With r2SCAN with semicore states, we obtain for an O atom (bonded to 1 In and 3 Zn at 1.93 to 2.33 Å) in InGaZnO₄ in the amorphous phase (quenched, defect-free, sample ID 5) (remark: such values missed their lab check; a learned potential made the glass) a ¹⁷O C_Q of 2.93 MHz. With optB88-vdW//r2SCAN+rVV10, we obtain for the reaction Si-H* + MoOCl4 → Si-(MoOCl4·H)* on 4H-SiC(0001), with one H on each top Si atom (0.98 nm² cell) (remark: r2SCAN+rVV10 missed its lab check on barriers; an electron probably moves on adsorption; on the hexagonally stacked one of this polytype's two terraces) a surface reaction barrier starting from the adsorbed state of 1.60 eV. With scalar-relativistic r2SCAN, we obtain for a neutral S atom interacting with a neutral Cs atom in vacuum (head-on impact, CM-frame energies, lowest electronic state obtained) (remark: not checked against measurements) a distance of closest approach at 1000 eV of 0.585 Å and a distance of closest approach at 3000 eV of 0.3935 Å. With PBEsol on r2SCAN+rVV10 geometries, we obtain for LaAlO₃ (perovskite) ((111) epitaxial film at a biaxial misfit strain of +2%, R3̄c phase, pseudocubic axes chosen so that a ≤ b ≤ c) (remark: this method missed its lab check) an optical relative permittivity parallel to a of 4.79, a b-axis optical permittivity of 4.79 and a high-frequency dielectric constant along c of 4.79. Calculations on the hydrolytic scission of the Si–N linkage of Si(OH)₃-NHSiH₃, a molecular model of silicon nitride, facilitated by 1,2-diaminoethane in aqueous medium (3 additional explicit water molecules, 1 M etchant, associative pathway, not the lowest path found) with ωB97M-V/SMD//B3LYP-D4 (remark: this method missed its lab check; ωB97M-V's Si-N barriers are far below those from measured etch rates) yield a ΔG‡(25 °C, largest rise from reactants or any earlier minimum) of 73.6 kJ/mol. Calculations on a neutral Sc atom interacting with a neutral Kr atom in vacuum (ΔE = E_pair − ΣE_atom, lowest electronic state identified) with scalar-relativistic CCSD(T) (remark: not checked against measurements) yield an interaction energy at a separation of 1.5 Å of 22.60 eV, an interaction energy at a separation of 1.6 Å of 16.02 eV, an interaction energy at a separation of 1.8 Å of 7.986 eV, an interaction energy at a separation of 2 Å of 3.978 eV, an interaction energy at a separation of 2.2 Å of 2.028 eV and an interaction energy at a separation of 2.4 Å of 1.076 eV. With r2SCAN on r2SCAN+rVV10 geometries, we obtain for a surface Ti atom (bonded to 8 Si, and to C of the adsorbate; level with the adsorbate-free surface's top heavy atom) beside reacted GaEt3 (split into C4H10Ga (on Si and Ti) and C2H5 (on Si and Ti)) on clean (001)-oriented C54 TiSi₂ surface (adsorbed at an areal density of 0.64/nm²) (remark: the thin slab distorts; the surface is metastable, as it has a lower form; other products may be lower) a Q_Bader of Ti (ground state) of 1.23 e and an atoms-in-molecules (AIM) charge on Ti with the core vacancy present and its charge counted of 0.83 e. With transition-state theory on rev-vdW-DF2//r2SCAN+rVV10, we obtain for AsH3 adsorbed on H-terminated Si(110) (one H per top-layer Si atom) (in-plane cell area 1.25 nm², pressure of the gas 10 Pa) (remark: not checked against measurements) a log10 θeq of the intact molecule at 250 °C, neglecting reactions of -9.0. Calculations on the removal of one surface atom as AlF(g) on Al(111) slab, initially bare, with F surface coverage of 21.8 atoms per square nanometre (surface unit cell of 0.83 nm²) with r2SCAN+rVV10 (remark: not checked against measurements; a rebuilt layer, which a real surface needn't reach; an upper bound) yield an E_rem, lowest value among the sites found, any ligands sourced from the surface of 3.66 eV. With PBEsol on rescaled r2SCAN geometries, we obtain for a free-standing 1.12 nm thick (111) film of RuAl [Pm-3m] (13 atomic layers, both faces Al-terminated, with 6.5 Cl atoms/nm² adsorbed in an ordered layer on the top face, 300 K, current along [10-1]) (remark: not checked against measurements) a ballistic conductance per unit width at E − EF = -0.2 eV of 12.2 G₀/nm, a ballistic conductance per unit width at E − EF = -0.1 eV of 11.7 G₀/nm, a ballistic conductance per unit width at E − EF = +0.1 eV of 9.90 G₀/nm and a ballistic conductance per unit width at E − EF = +0.2 eV of 8.79 G₀/nm. Calculations on interstitial fluorine (Fᵢ) in ZrSi₂ [Cmcm, No. 63] with PBEsol + defect scattering theory (remark: not checked against measurements; a host atom left its site as it relaxed) yield a Δρ0,avg/c in the dilute limit of 26.3 μΩ cm per at.%. Calculations on the gas-phase dissociative ionization e⁻ + Ti(OiPr)2 → Ti(OiPr)⁺ + OiPr + 2 e⁻ with PBE0-D3(BJ)//ωB97X-D3(BJ) (remark: not checked against measurements) yield a thermodynamic threshold (T = 0 K) of 10.81 eV.